{"compound": "FeCo₅Pd₂", "space_group": "P3m1, #156", "method": "PBEsol", "compression modulus [GPa]": 222}
{"compound": "Hf₂Mn₃Ga", "space_group": "R-3m, #166", "system": "Zr substitutional on Hf, 1 in every 8 substituted", "method": "r2SCAN+SOC", "energy of substitution [eV]": 0.09}
{"compound": "AuCoF₆", "space_group": "P-1, #2", "system": "two-dimensional crystal, 3-layer-thick film", "method": "r2SCAN+rVV10", "largest atomic spin magnetic moment [Bohr magnetons]": 3.035}
{"compound": "BaPtGe3", "space_group": "Fmm2", "method": "r2SCAN", "unit-cell edge length a [Å]": 6.480, "b-axis length [Å]": 6.521, "c-axis length [Å]": 10.24, "crystallographic density Dx [g cm⁻³]": 8.443, "nearest-neighbor distance averaged over all atoms [Å]": 2.712, "mean Pt–neighbor distance (5 nearest neighbors) [Å]": 2.539}
{"compound": "RbCu₄Se₃", "space_group": "P4/mmm, #123", "method": "optB88-vdW", "near-Fermi-level density of states (DOS, window half-width ≈ 0.4 eV) [states/eV per atom]": 0.496}
{"compound": "BaSe₂O₅", "space_group": "C2/c, #15", "system": "neutral interstitial Cu atom, 32-atom supercell", "method": "r2SCAN+D3(BJ)", "total spin moment per cell [Bohr magnetons]": 1}
{"compound": "Hg₂SeTe (100)", "space_group": "Pmn2₁, #31", "system": "d_slab = 6.7 Å", "method": "LAK", "remark": "doubtful: it includes the strain energy of another functional's geometry", "surface energy σ [J/m²]": 0.18}
{"compound": "Sn₂S₃Te", "space_group": "P3m1, #156", "method": "SCAN", "near-Fermi-level density of states (DOS, window half-width ≈ 0.4 eV) [states/eV per atom]": 0.204}